According to r2SCAN meta-GGA, Th2B2C3 [Pnnm] has a Drude plasma frequency of 2.84 eV, a root-mean-square Fermi velocity of 4.85 ×10⁵ m/s, a ρ$_{0}$ × λ of 31.7 ×10⁻¹⁶ Ω m², a ħω_p,min of 1.35 eV, a maximum plasma energy ħω_p of 4.04 eV and a ρ × λ (best axis) of 16.9 ×10⁻¹⁶ Ω m².
According to r2SCAN meta-GGA, orthorhombic ZnIrRhY$_{2}$ [Imm2] has a Drude plasma frequency of 4.02 eV, a root-mean-square Fermi velocity of 5.09 ×10⁵ m/s, a ρ$_{0}$ × λ of 16.3 ×10⁻¹⁶ Ω m², a ħω_p,min of 3.46 eV, a maximum plasma energy ħω_p of 4.96 eV and a ρ × λ (best axis) of 11.1 ×10⁻¹⁶ Ω m².
According to r2SCAN meta-GGA, monoclinic Ru$_{3}$NiAs$_{4}$ [Pm] has a Drude plasma frequency of 2.82 eV, a root-mean-square Fermi velocity of 3.88 ×10⁵ m/s, a ρ$_{0}$ × λ of 25.9 ×10⁻¹⁶ Ω m², a ħω_p,min of 2.11 eV, a maximum plasma energy ħω_p of 3.59 eV and a ρ × λ (best axis) of 14.8 ×10⁻¹⁶ Ω m².
At the r2SCAN meta-GGA level, Pd4PtSb2 [P4/mmm] shows a Drude plasma frequency of 4.82 eV, a root-mean-square Fermi velocity of 5.40 ×10⁵ m/s, a ρ$_{0}$ × λ of 12.9 ×10⁻¹⁶ Ω m², a ħω_p,min of 4.75 eV, a maximum plasma energy ħω_p of 4.96 eV and a ρ × λ (best axis) of 12.9 ×10⁻¹⁶ Ω m².